[TASK on r2SCAN+rVV10 geometries] 2H-WS2 (P63/mmc) with Sb on 2.08% of the S sites (7.7×10²⁰ cm⁻³), bulk layered crystal, periodic array of neutral dopants, at the undoped r2SCAN+rVV10 lattice, no spin-orbit coupling (remark: not checked against measurements): band velocity at the Fermi surface normalized to the undoped band's (corrected for the dopant array's band folding) = 0.85, spectral weight of the unfolded band at the Fermi surface = 74 %, proportion of the band's wavefunction weight on Sb sites at E = E_F = 7.1 %, contribution of the replaced host atom to the band at the Fermi surface before doping = 0.7 %